DFT results

crystal & space group & case & functional & remark & result \\
\hline
Cs$_{2}$Au$_{2}$Hg & I4/mmm, No. 139 & (110) surface & r2SCAN meta-GGA & - & surface energy 0.1 J/m² \\
CuTi2SbO6 & P21/c & - & r2SCAN+rVV10 & - & formation energy -2.4 eV per atom \\
F₆TiW & P1̄ & - & r2SCAN+U & the magnetic order is undecided & largest atomic moment 1.51 μB; magnetisation 0.00 T; lead of parallel spins over the best other order 0.0 meV per magnetic atom \\
ZrFeSi & P4/nmm, No. 129 & - & r2SCAN meta-GGA & - & magnetic moment 0.8 μB per atom \\
Ba$_{3}$V$_{2}$O$_{7}$ & I4/mmm, No. 139 & - & r2SCAN meta-GGA & - & formation energy -3.0 eV per atom \\
Mg3Zn2O5 & C2/m & - & r2SCAN meta-GGA & - & formation energy -2.4 eV per atom \\
NaYFe$_{2}$C$_{4}$ & Amm2, No. 38 & - & r2SCAN meta-GGA & - & shear modulus 60 GPa; Young's modulus 146 GPa \\
BeMn$_{3}$O$_{4}$ & I$\bar{4}$2m, No. 121 & - & r2SCAN+U & - & largest atomic moment 4.02 μB; magnetisation 0.00 T; lead of parallel spins over the best other order -189 meV per magnetic atom \\
HfNiH$_{3}$ & Cmcm, No. 63 & - & r2SCAN meta-GGA & - & volume 8 Å³ per atom \\
Ta3AgSi & Pc & - & r2SCAN meta-GGA & - & computed band gap 0.0 eV \\
MnGaVO$_{4}$(AsO$_{4}$) & P1, No. 1 & - & HSE06 hybrid DFT & the magnetic order is undecided & magnetic moment 0.3 μB per atom \\
YScVN$_{3}$ & P3m1, No. 156 & double counting: fixed, bands: pbesol, kelvin: 600 & PBEsol+DMFT at 600 K with a fixed double counting & - & magnetic ions' share of the states at the poorer edge of the gap by DMFT, taken as 0 if there is no gap or a wide band sets it 0.00 % \\